compound & space group & case & functional & remark & log₁₀ ceq (dissolved Ar atoms per host atom, T = 100 °C) & log₁₀ ceq (dissolved Ar atoms per host atom, T = 400 °C) & log₁₀ ceq (dissolved Ar atoms per host atom, T = 800 °C) \\
\hline
ZrN & Fm-3m & interstitial Ar, Ar takes a site of N and pushes that atom out, under 1 bar of Ar, if no compound forms & DFT (r2SCAN) & not checked against measurements; the small cell strains the interstitial, raising its energy & -177.2 & -101.1 & -65.8 \\